DFT results

HSE06 predicts that interstitial H near the interface of Si4O5N2 on Si(001) (0.9 Å into the Si from interface 1, bonded to 1 N at charge +1, bonded to 1 Si at charge -1) (remark: one site in one model; its depth differs with its charge) has a net spin moment (charge state +1) of 0.00 μB, a length of the H atom's shortest bond, to N (charge state +1) of 1.034 Å and an intrinsic atomic orbital (IAO) charge of the H atom (charge state +1) of 0.33 e.
HSE06 gives a Zn vacancy with added 2 H near the interface of amorphous HfO2 on amorphous InGaZn4O7 (2.2 Å from interface 1 on the amorphous InGaZn4O7 side) (remark: one site in one model; the passivant doesn't stay bonded at the defect; the defect moves or rebonds away from this site) a net spin moment (charge state +2) of 0.00 μB.
HSE06 gives O_Se in free-standing puckered monolayer GeSe (remark: such sites, shapes and spins missed their lab check) a net spin moment (charge +2) of 0.0 μB, a distance from the O atom to its nearest neighbour, Ge (charge +2) of 1.87 Å, a Bader charge of the O atom (charge +2) of -1.31 e, a net spin moment (charge 0) of 0.0 μB, a distance from the O atom to its nearest neighbour, Ge (charge 0) of 1.94 Å and a Bader charge of the O atom (charge 0) of -1.32 e.
HSE06 predicts that a near-interfacial Si atom occupying one C site in a stack of SiO2 on the polar planes of 4H-SiC (site bound to 4 Si in 4H-SiC, 3.8 Å from interface 1, where its (0001) silicon face meets SiO2) (remark: one site in one model) has a net spin moment (charge state 0) of 0.00 μB, a length of the Si atom's shortest bond, to Si (charge state 0) of 2.162 Å and an intrinsic atomic orbital (IAO) charge of the Si atom (charge state 0) of -0.24 e.
HSE06 gives interstitial H near the interface of amorphous Al2O3 on amorphous InGaZnO4 (5.2 Å into the amorphous Al2O3 from interface 2, bonded to 1 O at charge +1, bonded to 3 Al at charge -1) (remark: one site in one model) a net spin moment (charge state +1) of 0.00 μB, a length of the H atom's shortest bond, to O (charge state +1) of 0.967 Å and an intrinsic atomic orbital (IAO) charge of the H atom (charge state +1) of 0.42 e.
HSE06 predicts that an O vacancy with added N near the interface of orthorhombic Hf0.5Zr0.5O2(100) on amorphous SiO2 (in o-Hf0.5Zr0.5O2, 0.7 Å away from interface 1) (remark: one site in one model) has a net spin moment (charge state +1) of 0.00 μB, a length of the N atom's shortest bond, to O (charge state +1) of 1.492 Å and an intrinsic atomic orbital (IAO) charge of the N atom (charge state +1) of -0.54 e.
HSE06 predicts that oxygen vacancy (V_O) close to the interface between amorphous ZrO2 and amorphous Al2O3 (site in the amorphous Al2O3 film, 0.1 Å off interface 1, bonds to 1 aluminum and 2 zirconium) (remark: one site in one model; the defect moves or rebonds away from this site) has a net spin moment (charge state +2) of 0.00 μB and a shortest distance across the vacancy, Zr-Zr (charge state +2) of 3.27 Å.
r2SCAN predicts that an extra Cu atom in silicon-rich hydrogenated amorphous silicon nitride (SiN:H) with 13% H (charge +1, mean over cells) (remark: the glass is a bond-switching model) has a net spin moment (at the start of migration) of 0 μB, a distance from Cu to its nearest atom (at the start of migration) of 1.96 Å and a strain energy of the glass (at the start of migration) of 0.52 eV.
HSE06 predicts that O-deficient site (V_O) with added H close to the a-Al2O3/a-In3GaZn2O8 interface (0.6 Å from interface 2 on the amorphous In3GaZn2O8 side) (remark: one site in one model; the passivant doesn't stay bonded at the defect) has a net spin moment (charge state +3) of 0.00 μB, a length of the H atom's shortest bond, to O (charge state +3) of 0.989 Å and an intrinsic atomic orbital (IAO) charge of the H atom (charge state +3) of 0.40 e.
HSE06 predicts that Cl on Bi's site in free-standing monolayer BiOCl (remark: such sites, shapes and spins missed their lab check) has a net spin moment (charge +2) of 0.0 μB, a net spin moment (charge +1) of 1 μB, a net spin moment (charge 0) of 0.0 μB, a net spin moment (charge -1) of 1 μB and a net spin moment (charge -2) of 0.0 μB.
r2SCAN predicts that an extra K atom in hydrogenated amorphous silicon carbide (SiC:H) with 42% H (charge +1, mean over cells' lowest sites) (remark: the glass is a bond-switching model) has a net spin moment of 0 μB.
HSE06 predicts that an O vacancy near the interface of HfO2/SiO2 on Si(110) (2.5 Å into the amorphous SiO2 from interface 1, the upper (110) face of Si against SiO2, at a site bonded to 2 Si) (remark: one site in one model) has a net spin moment (charge state +1) of 1 μB, a shortest distance across the vacancy, Si-Si (charge state +1) of 3.60 Å and a largest Hirshfeld spin of one atom, on Si (charge state +1) of 0.59 μB.
HSE06 predicts that interstitial Se inside the layer in free-standing monolayer WSe2 (2H) under 2% biaxial tension (remark: the same atoms are lower as another defect; such sites, shapes and spins missed their lab check) has a net spin moment (charge +2) of 0.0 μB and a net spin moment (charge +1) of 1 μB.
HSE06 gives O on an outer site of N in free-standing monolayer WSi2N4 (remark: such sites, shapes and spins missed their lab check) a net spin moment (charge -1) of 0.0 μB, a distance from the O atom to its nearest neighbour, Si (charge -1) of 1.61 Å and a Bader charge of the O atom (charge -1) of -1.67 e.
HSE06 predicts that substitutional Nb on the Mo site with an adjacent H adatom in freestanding single-layer 2H-MoTe2 (remark: the same atoms are lower as another defect; may be a broken-symmetry spin state; such sites, shapes and spins missed their lab check) has a net spin moment (charge -1) of 1 μB.
HSE06 gives oxygen vacancy (V_O) close to the interface between amorphous Al2O3 and amorphous InGaZn4O7 (a-Al2O3 side, 1.9 Å from interface 1, site with 4 Al nearest neighbors) (remark: one site in one model) a net spin moment (charge state 0) of 0.00 μB and a shortest distance across the vacancy, Al-Al (charge state 0) of 2.51 Å.
HSE06 gives N_S point defect in suspended monolayer 2H-WS2 (remark: such sites, shapes and spins missed their lab check) a net spin moment (charge +1) of 0.0 μB, a distance from the N atom to its nearest neighbour, W (charge +1) of 1.98 Å, a Bader charge of the N atom (charge +1) of -1.25 e, a net spin moment (charge 0) of 1 μB, a distance from the N atom to its nearest neighbour, W (charge 0) of 2.00 Å and a Bader charge of the N atom (charge 0) of -1.24 e.
HSE06 gives O vacancy with 2 added H atoms near the amorphous HfO2/amorphous In3GaZn2O8 interface (2.9 Å from interface 1 on the amorphous In3GaZn2O8 side) (remark: one site in one model; the passivant doesn't stay bonded at the defect) a net spin moment (charge state +4) of 0.00 μB.
HSE06 predicts that a vacant oxygen site near the boundary between amorphous SiO2 and the (-201) face of β-phase Ga2O3 (a-SiO2 side, 1.4 Å from interface 1, site with 2 Si nearest neighbors) (remark: one site in one model) has a net spin moment (charge state 0) of 0.00 μB and a shortest distance across the vacancy, Si-Si (charge state 0) of 5.46 Å.
HSE06 predicts that Zr_Cl in freestanding 1L ZrNCl (β phase) (remark: the spin is unsure; may be a broken-symmetry spin state; such sites, shapes and spins missed their lab check) has a net spin moment (charge +1) of 0.0 μB.
HSE06 predicts that V_O near the interface of m-HfO2 (001) over amorphous SiO2 (site in the amorphous SiO2 film, 0.6 Å off interface 2, bonds to 1 hafnium and 1 silicon) (remark: one site in one model) has a net spin moment (charge state 0) of 0.00 μB and a shortest distance across the vacancy, Si-Hf (charge state 0) of 3.08 Å.
HSE06 gives interstitial hydrogen close to the interface between pseudomorphic Al0.25Ga0.75N and GaN(0001) (0.1 Å into the Al0.25Ga0.75N from interface 2, the N face, (000-1), of GaN against Al0.25Ga0.75N, bonded to 1 Ga + 1 N at charge +1, bonded to 1 Al + 2 Ga at charge -1) (remark: one site in one model) a net spin moment (charge state +1) of 0.00 μB, a length of the H atom's shortest bond, to N (charge state +1) of 1.004 Å and an intrinsic atomic orbital (IAO) charge of the H atom (charge state +1) of 0.24 e.
HSE06 predicts that interstitial H near the interface of pseudomorphic Si0.75Ge0.25 on Si(001) (depth 4.1 Å in Si0.75Ge0.25 from interface 1, 1 Ge + 1 Si neighbours for q = +1, 1 Si for q = -1) (remark: one site in one model) has a net spin moment (charge state -1) of 0.00 μB, a length of the H atom's shortest bond, to Si (charge state -1) of 1.638 Å and an intrinsic atomic orbital (IAO) charge of the H atom (charge state -1) of -0.22 e.
HSE06 predicts that a near-interfacial H_i defect in a heterostructure of HfO2/SiO2 on Si0.5Ge0.5(001) epitaxially strained to Si (6.7 Å into the Si0.5Ge0.5 from interface 1, the upper (001) face of Si0.5Ge0.5 against SiO2, bonded to 1 Ge + 1 Si at charge +1, bonded to 1 Si at charge -1) (remark: one site in one model) has a net spin moment (charge state -1) of 0.00 μB, a length of the H atom's shortest bond, to Si (charge state -1) of 1.626 Å and an intrinsic atomic orbital (IAO) charge of the H atom (charge state -1) of -0.22 e.
HSE06 gives a missing O atom near the interface of Al2O3 with 4H-SiC(0001) (interface 1 between 4H-SiC (Si face, (0001)) and amorphous Al2O3, 5.4 Å into the Al2O3, 3 Al nearest neighbours) (remark: one site in one model) a net spin moment (charge state +2) of 0.00 μB and a shortest distance across the vacancy, Al-Al (charge state +2) of 3.29 Å.
HSE06 gives Zr on Mo's site beside a vacancy of Se in free-standing monolayer 2H-MoSe2 (remark: the spin is unsure; such sites, shapes and spins missed their lab check) a net spin moment (charge +1) of 3 μB and a net spin moment (charge 0) of 2 μB.
HSE06 gives W in place of Ga with additional H near the interface of amorphous SiO2 atop amorphous InGaZnO4 in model 2 (2.5 Å from interface 1 on the amorphous InGaZnO4 side) (remark: one site in one model; the passivant doesn't stay bonded at the defect; its depth differs with its charge) a net spin moment (charge state +2) of 0.00 μB.
HSE06 gives •Si≡(Ge,O,Si) dangling bond near the interface of the HfO2/SiO2/Si0.75Ge0.25(001) stack with the Si0.75Ge0.25 strained to Si (depth 0.6 Å in Si0.75Ge0.25 from interface 1, upper Si0.75Ge0.25(001)/SiO2 interface) (remark: one site in one model) a net spin moment (charge state +1) of 0.00 μB, a length of the Si atom's shortest bond, to O (charge state +1) of 1.608 Å and an intrinsic atomic orbital (IAO) charge of the Si atom (charge state +1) of 0.85 e.
HSE06 predicts that a Ga dangling bond (backed by two As and one O) with added H near the interface of Al2O3 on cation-terminated In0.5Ga0.5As(001) (0.4 Å from interface 1 into the In0.5Ga0.5As, whose upper (001) face is cation-terminated and abuts Al2O3) (remark: one site in one model) has a net spin moment (charge state 0) of 0.00 μB.
HSE06 predicts that a Si dangling bond (backed by three Si, a centre of the Pb family) near the interface of SiO2/Si(001) (model 4) (1.3 Å deep in Si, measured from interface 1) (remark: one site in one model) has a net spin moment (charge state +1) of 0.00 μB, a length of the Si atom's shortest bond, to Si (charge state +1) of 2.306 Å and an intrinsic atomic orbital (IAO) charge of the Si atom (charge state +1) of 0.15 e.
HSE06 predicts that interstitial O near the interface of SiO2 on Si3N4 (2.9 Å into the amorphous Si3N4 from interface 1, bonded to 2 Si at charge +1, bonded to 2 Si at charge -2) (remark: one site in one model) has a net spin moment (charge state 0) of 0.00 μB, a length of the O atom's shortest bond, to Si (charge state 0) of 1.613 Å and an intrinsic atomic orbital (IAO) charge of the O atom (charge state 0) of -0.90 e.
HSE06 gives Ge dangling bond back-bonded to two Ge and one O near the GeO2/Ge(001) interface (0.8 Å deep in Ge, measured from interface 1) (remark: one site in one model) a net spin moment (charge state +1) of 0.00 μB, a length of the Ge atom's shortest bond, to O (charge state +1) of 1.728 Å and an intrinsic atomic orbital (IAO) charge of the Ge atom (charge state +1) of 0.78 e.